Calculated properties

O vacancy with 2 added F atoms near the amorphous Al2O3/amorphous SiO2 interface (1.7 Å into the amorphous SiO2 from interface 1) was studied in TASK (remark: one site in one model; one charge is only metastable; includes a wider rearrangement of the stack; involves a charge at which the stack's own anions bond to each other; its depth differs with its charge; the same calculation in HSE06 missed its lab check), where its +2/+1 CTL referenced to the VBM of amorphous Al2O3 equals -0.67 eV.